Calculated properties

Calculations on triclinic AuPuF6 [P-1] with r2SCAN shifted to the HSE06 gap yield a calculated absorption edge offset above Eg of 0.05 eV, a direct absorption onset at α = 10 μm⁻¹ of 2.86 eV, an optical absorption coefficient for vertical transitions at a wavelength of 589 nm of 0.00 per μm and a theoretical maximum power conversion efficiency of a 0.5 μm thick solar cell from direct absorption of 10.5 %.
Calculations on monoclinic FeCu6Zn3 [P21/m] with r²SCAN yield an average atomic basin volume of iron from Bader analysis of 11.8 Å³, an average atomic basin volume of copper from Bader analysis of 12.2 Å³ and an average atomic basin volume of zinc from Bader analysis of 12.0 Å³.
Calculations on tetragonal Ag2HgSnS4 [I-42m] with r2SCAN+rVV10 yield an energy separation between the two highest valence bands of 0.00 eV.
Calculations on monoclinic LaAgGe2S6 [C2/c] with r²SCAN yield an average atomic basin volume of silver from Bader analysis of 22.3 Å³, an average atomic basin volume of lanthanum from Bader analysis of 21.7 Å³, an average atomic basin volume of germanium from Bader analysis of 13.3 Å³ and an average atomic basin volume of sulfur from Bader analysis of 28.5 Å³.
Calculations on orthorhombic YFe2In [Pmma] with r²SCAN yield an E_f of -0.23 eV per atom.
With r²SCAN, we obtain for Nb2Co3Zn [P63/mmc] an E_f of -0.10 eV per atom.
Calculations on triclinic C18H14Cl2PdS2 [P-1] with HSE06 yield a calculated band-gap energy of 3.37 eV.
Calculations on tetragonal Y2TiInN [P4/mmm] with r²SCAN yield a ρλ along the worst axis of 49.1 ×10⁻¹⁶ Ω m² and a current spin polarization of 5 %.
With r2SCAN+rVV10, we obtain for triclinic C20H16N4O16Pr2 [P-1] a per-atom electron population of the occupied N(2p) states of 3.7, a N 2p-band center vs. VBM (occupied states) of -4.86 eV, a per-atom electron population of the occupied H(1s) states of 0.5, a H 1s-band center vs. VBM (occupied states) of -6.53 eV, a per-atom electron population of the occupied Pr(5d) states of 1.2 and a Pr 5d-band center vs. VBM (occupied states) of -3.88 eV.
With r2SCAN+rVV10, we obtain for NHS2O4F2 [P21] a modulus of rigidity (G) of 7.9 GPa, a Young's modulus E of 20.2 GPa, a Poisson's ratio (μ) of 0.27, a ρ_calc of 2.39 g/cm^3, a B of 14.0 GPa and a universal elastic anisotropy (AU) of 1.4.
Calculations on hexagonal Li2TaNbO4 [P-6m2] with r²SCAN yield a ⟨q_Bader⟩(Li) of 0.91 e, a ⟨q_Bader⟩(Ta) of 1.85 e, a ⟨q_Bader⟩(Nb) of 1.79 e and a ⟨q_Bader⟩(O) of -1.36 e.
With r²SCAN, we obtain for orthorhombic SrAgAu2Ge [Imm2] a plasma frequency ωp of 4.84 eV, a Fermi velocity vF (rms) of 7.03 ×10⁵ m/s, a ρλ of 15.6 ×10⁻¹⁶ Ω m², a minimum plasma frequency of 4.48 eV, a highest plasma frequency ωp in any direction of 5.13 eV and a ρλ along the most favorable axis of 14.5 ×10⁻¹⁶ Ω m².
Calculations on orthorhombic Rb2NaAgSe2 [Ibam] with r2SCAN+rVV10 shifted to the HSE06 gap yield an a-axis refractive index at 589 nm of 2.31, a refractive index nb at 589 nm of 2.30 and a refractive index nc at 589 nm of 2.35.
With r2SCAN+rVV10, we obtain for tetragonal Ba2Pt4Bi3Sb [P-4m2] a Re εr at 633 nm wavelength of -3.3 and an imaginary dielectric function ε2(633 nm) of 14.
Calculations on orthorhombic Sc5Ir2Sn4 [Pbam] with r²SCAN yield a ⟨q_Bader⟩(Sc) of 1.46 e, a ⟨q_Bader⟩(Ir) of -1.91 e and a ⟨q_Bader⟩(Sn) of -0.87 e.
Calculations on monoclinic NaScAs2O7 [C2] with r²SCAN yield a per-atom electron population of the occupied O(2p) states of 5.0 and an O 2p-band center vs. VBM (occupied states) of -2.04 eV.
Calculations on Mn2TiS4 [Cm] with r²SCAN yield a K/G of 1.84, a P-wave velocity VP of 5.25 km/s, a vt of 2.95 km/s, a mean sound speed of 3.28 km/s, a Debye temperature TD of 371 K and a κ_min of 0.89 W/(m K).
Calculations on monoclinic Ca2GaVO6 [P21/c] with r²SCAN yield an unsigned quadrupole coupling constant (QCC) of Ga of 2.08 MHz, a max. NQR freq. (Ga) of 1.07 MHz, an EFG Vzz (V) of -0.48 ×10²¹ V/m², a ηQ(V) of 0.59, an unsigned quadrupole coupling constant (QCC) of V of 0.603 MHz and a max. NQR freq. (V) of 0.125 MHz.
Calculations on cubic Nb2Mn21B6 [Fm-3m] with r²SCAN yield a magnetic moment per atom of 0.40 μB per atom.
Calculations on BaPdAgIn [R3m] with r²SCAN yield a PDOS(EF) of barium 5d orbitals per eV per atom of Ba of 0.48, a PDOS(EF) of palladium 4d orbitals per eV per atom of Pd of 0.23, a PDOS(EF) of silver 4d orbitals per eV per atom of Ag of 0.053, a PDOS(EF) of indium 5s orbitals per eV per atom of In of 0.049 and a PDOS(EF) of indium 5p orbitals per eV per atom of In of 0.94.
With r²SCAN, we obtain for MgRh6As4 [P-6m2] an unscreened intraband plasma energy of 2.84 eV, a solar energy absorption of an opaque layer of 48 %, a luminous transmittance of a 10 nm thick film of 25 % and a ⟨ε2^inter⟩ (800–2500 nm) of 30.
With r²SCAN, we obtain for La3RhIn3Ge2 [P-62m] a Re εr at 633 nm wavelength of 7.2 and an imaginary dielectric function ε2(633 nm) of 27.
Calculations on monoclinic Y3ScSb4 [P2/c] with r2SCAN+rVV10 yield a PDOS(EF) of yttrium 4d orbitals per eV per atom of Y of 0.15, a PDOS(EF) of scandium 3d orbitals per eV per atom of Sc of 0.15, a PDOS(EF) of antimony 5s orbitals per eV per atom of Sb of 0.00 and a PDOS(EF) of antimony 5p orbitals per eV per atom of Sb of 0.083.
Calculations on tetragonal LaY3Ag4 [P4/mmm] with r²SCAN yield an average atomic basin volume of lanthanum from Bader analysis of 24.0 Å³, an average atomic basin volume of yttrium from Bader analysis of 17.6 Å³ and an average atomic basin volume of silver from Bader analysis of 30.5 Å³.